V3GaAl (C2/m)
functional: DFT-r2SCAN
minimum V–V interatomic distance: 2.53 angstrom
minimum Ga–Ga interatomic distance: 2.55 angstrom
distance between the nearest vanadium and aluminum atoms: 2.63 angstrom

KLiInCl₅ (C2/c, No. 15)
functional: r²SCAN+rVV10
distance between the nearest lithium and chlorine atoms: 2.32 angstrom
distance between the nearest indium and chlorine atoms: 2.51 angstrom
distance between the nearest potassium and chlorine atoms: 3.05 angstrom

CaCoZn₂Ga (P4/mmm, No. 123)
functional: DFT-r2SCAN
distance between the nearest cobalt and gallium atoms: 2.23 angstrom
distance between the nearest cobalt and zinc atoms: 2.29 angstrom
distance between the nearest calcium and zinc atoms: 3.20 angstrom

HfTa₅C₄ (C2/m, No. 12)
functional: DFT-r2SCAN
distance between the nearest tantalum and carbon atoms: 2.18 angstrom
distance between the nearest hafnium and carbon atoms: 2.25 angstrom

La5RhSe4 (I4/mmm)
functional: r²SCAN+rVV10
distance between the nearest lanthanum and rhodium atoms: 2.78 angstrom
distance between the nearest lanthanum and selenium atoms: 3.05 angstrom

MgPtSbO₆ (P3̄1c, No. 163)
functional: DFT-r2SCAN
distance between the nearest platinum and oxygen atoms: 1.98 angstrom
distance between the nearest antimony and oxygen atoms: 1.99 angstrom
distance between the nearest magnesium and oxygen atoms: 2.13 angstrom

PuIr₂Si₂ (P4/nmm, No. 129)
functional: DFT-r2SCAN
distance between the nearest iridium and silicon atoms: 2.39 angstrom
distance between the nearest plutonium and iridium atoms: 3.14 angstrom

Sc₃Bi₂Se (C2/m, No. 12)
functional: r²SCAN+rVV10
distance between the nearest scandium and selenium atoms: 2.80 angstrom
distance between the nearest scandium and bismuth atoms: 2.90 angstrom